Simulation summary

Crystal  Space group  Theory  Remark  ΔEf [eV per atom]
potassium titanium chromium oxide (K2Ti7Cr2O19)  C2/m, no. 12  PBE+U  -  -2.97
CrBN2  P-6m2, no. 187  rVV10  -  0.06
dysprosium thallium vanadium oxide (DyTlVO4)  P4/nmm, no. 129  PBE+U  -  -2.52
SiGe  Imm2, no. 44  DFT (LDA)  -  0.01
MoCuLi2NaSe4  P-42m, no. 111  rVV10  not the ground state; doubtful: it includes the strain energy of another functional's geometry  -0.61
palladium nickel silicide (Pd4Ni2Si3)  Amm2, no. 38  DFT (LDA)  doubtful: it includes the strain energy of another functional's geometry  -0.70
Au4Pb2P3Sb  Cm  DFT-PBE  doubtful: it includes the strain energy of another functional's geometry  -0.02
rubidium vanadium oxide (RbV8O16)  P-1, no. 2  PBE+U  -  -2.48
Al2PSb  Ima2, no. 46  RPBE  doubtful: it includes the strain energy of another functional's geometry  -0.33
lithium antimonide (Li2Sb)  P4/nmm, no. 129  DFT-PBEsol  -  -0.50
WReS3Te  P3m1  DFT-PBEsol  doubtful: it includes the strain energy of another functional's geometry  -0.37
TaSiC2  R3m, no. 160  vdW-DF-cx  -  0.06
lithium cobalt phosphide (LiCo6P4)  P-6m2, no. 187  WC  doubtful: it includes the strain energy of another functional's geometry  -0.72
Zn4Hg2Se5Te  P3m1, no. 156  DFT (LDA)  doubtful: it includes the strain energy of another functional's geometry  -0.35
Y-Mn-Fe-Co compound Y2Mn5Fe6Co6  R-3m, no. 166  DFT-PBE  -  -0.01
Sr3V2TlO8  Aem2  PBE+U  -  -2.65
Ni4GeSi3  Pm, no. 6  SevenNet-0 (machine-learned potential)  -  -0.45
Y4AsO4Cl  C2/m, no. 12  DFT-PBE  -  -2.97
bismuth cadmium sulfide (Bi2CdS4)  I-42d, no. 122  revPBE  doubtful: it includes the strain energy of another functional's geometry  -0.35
bismuth titanium iron oxide (Bi2TiFeO6)  Amm2, no. 38  DFT (r2SCAN)  -  -1.89
Au-Cu-Sn compound AuCu3Sn4  Pmma, no. 51  DFT (LDA)  doubtful: it includes the strain energy of another functional's geometry  -0.08
lithium calcium phosphide (LiCaP)  P-62m, no. 189  AM05  -  -1.01
yttrium scandium aluminum oxide (Y2ScAlO6)  P-6m2, no. 187  AM05  -  -3.52
ZrSi3Ge4  P3m1, no. 156  DFT-PBEsol  -  0.17